gaseous Ti(CH2SiMe3)(NMe2)3 by PBE0-D3(BJ) → central-atom-to-ligand Ti-C distance 2.110 angstrom, central-atom-to-ligand Ti-N distance 1.887 angstrom, IAO atomic charge at the Ti centre 1.32 e, Q_Bader of the central Ti 2.07 e
gaseous TiMe2, name: dimethyltitanium by ωB97X-D3(BJ) → distance from central Ti to ligand C 2.114 angstrom, θ(C–Ti–C) 123 degrees
gaseous Ti(iPr)Cl3⁻, doublet, anion of: trichloro(isopropyl)titanium by ωB97X-D3(BJ) → distance from central Ti to ligand C 2.092 angstrom, distance from the Ti centre to the nearest ligand Cl atom 2.303 angstrom, maximum Ti–Cl distance (central atom to ligand) 2.315 angstrom, smallest C–Ti–Cl bond angle 99 degrees, widest C–Ti–Cl angle 107 degrees, smallest ∠(Cl–Ti–Cl) 109 degrees
gaseous Ti(vinyl)(OMe)3⁻, doublet, anion of: trimethoxo(vinyl)titanium by ωB97X-D3(BJ) → distance from central Ti to ligand C 2.149 angstrom, distance from the Ti centre to the nearest ligand O atom 1.895 angstrom, maximum Ti–O distance (central atom to ligand) 1.920 angstrom, smallest C–Ti–O bond angle 104 degrees, widest C–Ti–O angle 107 degrees, smallest ∠(O–Ti–O) 107 degrees
gaseous TiMe2⁺, doublet, cation of: dimethyltitanium by ωB97X-D3(BJ) → distance from central Ti to ligand C 2.014 angstrom, θ(C–Ti–C) 116 degrees
gaseous [Ti(iPr)4]2 by PBE0-D3(BJ) → central-atom-to-ligand Ti-C distance 2.086 angstrom, IAO atomic charge at the Ti centre 1.35 e, Q_Bader of the central Ti 1.88 e, central atom–central atom distance 5.392 angstrom
gaseous Ti(iBu)Cl3 by PBE0-D3(BJ) → central-atom-to-ligand Ti-C distance 2.009 angstrom, closest Ti-Cl separation between the central atom and its ligands 2.179 angstrom, longest Ti–Cl distance from central atom to ligand 2.196 angstrom, IAO atomic charge at the Ti centre 1.23 e, Q_Bader of the central Ti 1.99 e
gaseous TiMe(OMe)3 by PBE0-D3(BJ) → central-atom-to-ligand Ti-C distance 2.080 angstrom, central-atom-to-ligand Ti-O distance 1.779 angstrom, IAO atomic charge at the Ti centre 1.45 e, Q_Bader of the central Ti 2.21 e